Simulation summary

r2SCAN ΔSCF on r2SCAN+rVV10 geometries gives a surface Ru atom (bonded to H, 6 Al and 4 Ru; 0.1 Å above the adsorbate-free surface's top heavy atom) beside reacted AlHMe2 (split into C2H6Al (on Ru) and H (on Ru)) on clean RuAl(110) slab (coverage 1.00 per nm²) (remark: its lab check passed, but had no case like this; other products may be lower) a Ru 3d5/2 relative binding energy (substrate line set to zero) of -0.06 eV, a Ru 3d5/2 core-level shift excluding final-state screening, relative to the same line of the substrate of 0.06 eV and a relaxation contribution to the Ru 3d5/2 chemical shift with respect to the substrate peak of -0.12 eV.